First-principles data

B2 ScRh by DFT (PBEsol) → resistivity at 300 K of a square wire 8 nm wide 21.2 μΩ cm
Pb2PoTe (#166) by HSE06 hybrid DFT → calculated least direct gap 0.89 eV
ThRhH6 (#216) by r2SCAN meta-GGA → net magnetic moment 0.00 μB per atom
Sr2PdC3 (P4/mmm) by r2SCAN meta-GGA → net magnetic moment 0.00 μB per atom